Computed values

[transition-state theory on rev-vdW-DF2//r2SCAN+rVV10] bare TiN(100), MoF6 adsorbed on a full inhibitor layer of bis(dimethylamino)dimethylsilane (bound by SiMe2(NMe2)2 → SiC4H12N* + C2H6N*; 1.1 per nm²), 1.78 nm² cell (remark: not checked against measurements; its electronic state is in doubt; with estimated vibrations): Arrhenius activation energy Ea,des for desorption of the intact molecule, T = 400 °C = 4.04 eV, lg(k_des/s⁻¹), molecular desorption, T = 250 °C = -21.2, lg(k_des/s⁻¹), molecular desorption, T = 400 °C = -12.5, lg(k_des/s⁻¹), molecular desorption, T = 550 °C = -7.0
[transition-state theory on ωB97M-V//r2SCAN+rVV10] amorphous Si3N4 surface with 4.3 NH2 nm⁻² and 4.3 NH nm⁻², bis(ethylcyclopentadienyl)ruthenium adsorbed on a full inhibitor layer of HCOOH (bound by HCOOH + NH2* → CHO2* + NH3; 4.3 per nm²), less one molecule per cell,, surface cell area 1.16 nm² (remark: not checked against measurements; crowded by its periodic images; one patch of a glass that a learned potential made; the slab has a lower form; with estimated vibrations): Arrhenius activation energy Ea,des for desorption of the intact molecule, T = 250 °C = 1.03 eV, lg(k_des/s⁻¹), molecular desorption, T = 150 °C = 5.9, lg(k_des/s⁻¹), molecular desorption, T = 250 °C = 8.3, lg(k_des/s⁻¹), molecular desorption, T = 350 °C = 9.9
[transition-state theory on optB88-vdW//r2SCAN+rVV10] bare W(110), tetrakis(dimethylamido)hafnium adsorbed on a full inhibitor layer of 1,3-diisopropylimidazol-2-ylidene (bound by IiPr → C9H15N2* + ½ H2; 1.3 per nm²), less one molecule per cell,, 1.48 nm² cell (remark: not checked against measurements; its electronic state is in doubt; with estimated vibrations): Arrhenius activation energy Ea,des for desorption of the intact molecule, T = 250 °C = 2.56 eV, lg(k_des/s⁻¹), molecular desorption, T = 150 °C = -6.8, lg(k_des/s⁻¹), molecular desorption, T = 250 °C = -1.0, lg(k_des/s⁻¹), molecular desorption, T = 350 °C = 3.0
[transition-state theory on ωB97M-V//r2SCAN+rVV10] amorphous HfO2 film surface with an areal OH density of 6.7/nm², (ethylcyclopentadienyl)(pyrrolyl)ruthenium adsorbed, surface cell area 1.19 nm² (remark: not checked against measurements; one patch of a glass that a learned potential made): Arrhenius activation energy Ea,des for desorption of the intact molecule, T = 250 °C = 1.91 eV, lg(k_des/s⁻¹), molecular desorption, T = 150 °C = -4.2, lg(k_des/s⁻¹), molecular desorption, T = 250 °C = 0.2, lg(k_des/s⁻¹), molecular desorption, T = 350 °C = 3.2, lg(k_des/s⁻¹), molecular desorption, T = 450 °C = 5.3
[transition-state theory on optB88-vdW//r2SCAN+rVV10] bare (0001) face of ruthenium, bis(cyclopentadienyl)ruthenium adsorbed on a full inhibitor layer of butanethiol (bound by BuSH → C4H9S* + ½ H2; 5.7 per nm²), surface cell area 1.57 nm² (remark: not checked against measurements; with estimated vibrations): Arrhenius activation energy Ea,des for desorption of the intact molecule, T = 250 °C = 0.64 eV, lg(k_des/s⁻¹), molecular desorption, T = 150 °C = 8.6, lg(k_des/s⁻¹), molecular desorption, T = 250 °C = 10.1, lg(k_des/s⁻¹), molecular desorption, T = 350 °C = 11.1
[transition-state theory on HSE06-D3(BJ)//r2SCAN+rVV10] amorphous SiO2 film surface with an areal OH density of 4.1/nm², Mo(CO)6 adsorbed on a full inhibitor layer of bis(dimethylamino)dimethylsilane (bound by SiMe2(NMe2)2 + H* → SiC4H12N* + C2H7N; 2.1 per nm²), less one molecule per cell,, surface cell area 1.45 nm² (remark: not checked against measurements; one patch of a glass that a learned potential made; the reference layer relaxed to a lower form; the slab has a lower form; with estimated vibrations): Arrhenius activation energy Ea,des for desorption of the intact molecule, T = 250 °C = 0.57 eV, lg(k_des/s⁻¹), molecular desorption, T = 150 °C = 9.6, lg(k_des/s⁻¹), molecular desorption, T = 250 °C = 10.9, lg(k_des/s⁻¹), molecular desorption, T = 350 °C = 11.8
[transition-state theory on optB88-vdW//r2SCAN+rVV10] amorphous Al2O3 film surface with an areal OH density of 7.2/nm², MoCl5 adsorbed on a full inhibitor layer of pivalic acid (bound by tBuCOOH + OH* → C5H9O2* + H2O; 3.6 per nm²), less one molecule per cell,, surface cell area 1.11 nm² (remark: not checked against measurements; one patch of a glass that a learned potential made; the slab has a lower form; with estimated vibrations): Arrhenius activation energy Ea,des for desorption of the intact molecule, T = 400 °C = 0.87 eV, lg(k_des/s⁻¹), molecular desorption, T = 250 °C = 8.1, lg(k_des/s⁻¹), molecular desorption, T = 400 °C = 10.0, lg(k_des/s⁻¹), molecular desorption, T = 550 °C = 11.2
[transition-state theory on optB88-vdW//r2SCAN+rVV10] bare (110) face of molybdenum, MoCl5 adsorbed on a full inhibitor layer of tris(dimethylamino)(methyl)silane (bound by SiMe(NMe2)3 → SiC5H15N2* + C2H6N*; 1.3 per nm²), less one molecule per cell,, surface cell area 1.54 nm² (remark: not checked against measurements; its electronic state is in doubt; with estimated vibrations): Arrhenius activation energy Ea,des for desorption of the intact molecule, T = 400 °C = 6.53 eV, lg(k_des/s⁻¹), molecular desorption, T = 250 °C = -44.9, lg(k_des/s⁻¹), molecular desorption, T = 400 °C = -30.8, lg(k_des/s⁻¹), molecular desorption, T = 550 °C = -22.0